DFT results

Q: What does r2SCAN+rVV10 and r2SCAN give for Cd2TeSe (P-4m2)?
A: The hole polaron mass is 0.60 m_e.

Task: estimate the r2SCAN result for the Mössbauer signal from 197Au nuclei in Zr5Au3S (P63/mcm).
Answer: quadrupole splitting (Au) 2.38 mm/s, field gradient Vzz (Au) 21.7 ×10²¹ V/m² and field gradient's asymmetry (Au) 0.44

Task: estimate the r2SCAN+SOC result for BaTeS3 (Pnma).
Answer: undoped conductivity over relaxation time (900 K) 2.3e-05 ×10¹⁸ per Ω m s

Task: estimate the r2SCAN result for CaV2O6 (C2/c) (at 300 K).
Answer: median free path (heat carriers) 5.1 nm and median lifetime (heat carriers) 2.0 ps

Q: What does r2SCAN give for Ba8PdPtAg2 (P2/m)?
A: The elastic constant (C11) is 23.0 GPa and the elastic constant (C13) is 12.7 GPa.

Task: estimate the r2SCAN+rVV10 result for MnAuTe4 (C2/m).
Answer: quadrupole coupling size (Au) 297 MHz and highest NQR line (Au) 149 MHz

Q: What does r2SCAN give for Cu14AuSn (Amm2)?
A: The field gradient Vzz (Au) is -10.1 ×10²¹ V/m², the field gradient's asymmetry (Au) is 0.48, the quadrupole coupling size (Au) is 133 MHz and the highest NQR line (Au) is 69.1 MHz.

Q: What does r2SCAN give for PuNi (Cmcm)?
A: The width of hyperbolic range is 0.00 eV.